Simulation summary

- NbTa2Ru3 (Cmmm): DFT-LDA (remark: doubtful: it includes the strain energy of another functional's geometry) mixing energy relative to NbTa5 and NbRu5 in the Cmmm structure -142.4 meV per atom